DFT results

compound; space group; functional; remark; result
Pbcm CaNb2O4(010) covered by Pnna BiTaO4(010); -; r2SCAN+rVV10 with HSE06 band edges; -; "valence offset (film less substrate) -3.67 eV; conduction offset (film less substrate) -1.55 eV"
P42/mmc PtS(112) covered by Pm-3m ScPt3(100); -; r2SCAN+rVV10 with HSE06 band edges; this method failed a lab check: a barrier's change between two metals on one substrate; "electron barrier 0.685 eV; hole barrier 0.882 eV"
Pm-3m PrCd(100)/Fm-3m KF(100) interface; -; r2SCAN+rVV10; this method failed a lab check: work of separation; work of separation 0.703 J/m²
P63mc CdS(11-20)/F-43m BeS(110) interface; -; r2SCAN+rVV10; -; "work of separation 0.327 J/m²; shortest distance across 2.14 Å; interface dipole -0.401 eV"
amorphous HfO2–Ba3Al interface; -; r2SCAN with HSE06 band edges; "a learned potential made the glass; doubtful"; hole barrier 4.67 eV
Cmcm BaPdS2(110) covered by P-3m1 CaO2H2(0001); -; r2SCAN+rVV10 with HSE06 band edges; -; "valence offset (film less substrate) -2.96 eV; conduction offset (film less substrate) 1.98 eV"
Sc2B2O; P63/mmc; r²SCAN; -; "work of adhesion to Mg(0001) by r2SCAN 1.99 J/m²; wetting ratio with Mg(0001) by r2SCAN 1.63"
BeGa2SnP4; I-42m; r²SCAN; -; "strain at the best match to Si(001) that keeps its symmetry 0.3 %; smallest cell that fits Si(001) within 2% 30 Å²; strain at the best simple match to Si(001) that keeps its symmetry 0.3 %; strain at the best simple match to Si(001) 0.3 %"
P-6m2 WC(10-10)/P21/c HfO2(11-1) interface; -; r2SCAN+rVV10; -; "shortest distance across 1.40 Å; interface dipole 0.164 eV"
P4/mmm CoPt(001)/Fm-3m SrO(100) interface; -; r2SCAN+rVV10; this method failed a lab check: work of separation; work of separation 1.09 J/m²
Fm-3m CaS(100)/P63/mmc BN(0001) interface; -; r2SCAN+rVV10; -; "work of separation 0.322 J/m²; shortest distance across 3.44 Å; interface dipole 0.337 eV"
Ge(110) contacted by Re; -; r2SCAN with HSE06 band edges; -; "electron barrier 0.388 eV; hole barrier 0.264 eV"
CoMn2H6; Fm-3m; r²SCAN; -; volume 6.8 Å³ per atom
P42/mnm SnO2(110) covered by Pm-3m TmAu(110); -; r2SCAN+rVV10 with HSE06 band edges; "this method failed a lab check: a barrier's change between two metals on one substrate; 4f levels left out"; "electron barrier -0.520 eV; hole barrier 3.37 eV"
Fd-3m Si(110) covered by Fd-3m MgAl2O4(100), fit 3; -; r2SCAN+rVV10 with HSE06 band edges; -; "valence offset (film less substrate) -4.15 eV; conduction offset (film less substrate) 2.01 eV"
BiCo2Sc5; P4/mmm; r²SCAN; -; volume 20.0 Å³ per atom
Cmc21 Al4CO4(110) covered by F-43m ZnS(110); -; r2SCAN+rVV10 with HSE06 band edges; -; "valence offset (film less substrate) 0.474 eV; conduction offset (film less substrate) -1.33 eV"
P21/c MoO2(10-1)/Fm-3m Cu(110) interface; -; r2SCAN+rVV10; -; "work of separation 1.23 J/m²; shortest distance across 1.93 Å; contact potential 1.71 eV"
GaN/Al0.5625Ga0.4375N on GaN(0001); -; HSE06 + SOC; -; "electron barrier from the first layer into the second 0.648 eV; theoretical first layer's gap 3.22 eV; theoretical second layer's gap 4.22 eV"
Pmc21 AlGaN2(110) [wurtzite (10-10)] covered by P63/mmc Mg(10-10), fit 2; -; r2SCAN+rVV10 with HSE06 band edges; this method failed a lab check: a barrier's change between two metals on one substrate; "electron barrier 1.96 eV; hole barrier 2.43 eV"
hexagonal zirconium monoxide; -; HSE06; -; theoretical band gap 0.00 eV
PtS2/MoxW1−xS2 (x = 0.25) vdW heterojunction; -; r2SCAN+rVV10 with HSE06 band edges; -; electron barrier from the lower sheet into the upper -0.356 eV
Fm-3m MgO(100) on Fm-3m BaO(100); -; r2SCAN+rVV10; -; "work of separation 0.470 J/m²; shortest distance across 2.13 Å; interface dipole 1.06 eV"
Ru(0001) on Y2Si2O7(110) (thortveitite structure); -; r2SCAN+rVV10; -; spacing 2.19 Å